{"compound": "atomic F adsorbed on bare CoSi2(111), ending in a Si-Co-Si trilayer", "system": "θ = 0.91 nm⁻²", "method": "r²SCAN+rVV10", "shortest bond length between an F atom of the adsorbate and an Si atom of the surface [Å]": 1.61}
{"compound": "atomic F adsorbed on amorphous SiO2 with 4.1 Si-CH3 per nm²", "system": "θ = 0.69 nm⁻²", "method": "r²SCAN+rVV10", "remark": "one small patch, and a learned potential made the glass; at best metastable, as a reacted form is lower in r2SCAN+rVV10", "shortest bond length between an F atom of the adsorbate and an Si atom of the surface [Å]": 1.60}
{"compound": "F2 adsorbed on amorphous Si3N4 with 4.3 NH2 and 4.3 NH per nm²", "system": "coverage 0.86 per nm², reacted: split into 2 × F (on Si), 1 F-F bond opened", "method": "r²SCAN+rVV10", "remark": "one small patch, and a learned potential made the glass; the surface is metastable, as it has a lower form", "shortest bond length between an F atom of the adsorbate and an Si atom of the surface [Å]": 1.61}